DFT results

| crystal | theory | remark | bond dissociation energy at 0 K [eV] |
|---|---|---|---|
| dissociation of WH2 into WH and H in the gas phase | ωB97M-V//ωB97X-D3(BJ) | not checked against measurements | 2.91 |